Computed values

rev-vdW-DF2//r²SCAN+rVV10 predicts that the reaction (O)2HfCl2* + H2O → (O)2HfCl(OH)* + HCl (co-reactant's ligand exchange; following O-H* + HfCl4 → O-HfCl3* + HCl and then O-H* + O-HfCl3* → (O)2HfCl2* + HCl; the grafted Hf is bonded to two O of the surface) on hydroxylated m-HfO2(-111) (2.3 terminal OH nm⁻², 2.3 bridging OH nm⁻²) (periodic surface cell, 1.31 nm²) (remark: not checked against measurements; the reference surface relaxed to a lower form) has an adsorption energy before reaction (negative if bound) of -1.41 eV, a reaction energy from separated reactants to separated products of 0.38 eV, a reaction energy at the most stable site found, from separated reactants to separated products of 0.27 eV, a reaction energy from separated reactants to adsorbed products, before desorption of 0.28 eV and a desorption energy of the gas-phase product of 0.10 eV.
RPBE//r²SCAN+rVV10 gives the reaction B(CH3)3(g) → B(CH3)2* + CH3* (dissociative adsorption) at the two atoms of one dimer (bare Si and bare Si) on silicon (001)-2x1 passivated with hydrogen except at the sites involved (slab area 2.36 nm² per cell) (remark: not checked against measurements) a reactant adsorption energy (negative if bound) of 0.26 eV and an energy change on forming the product from the separated reactants of -1.36 eV.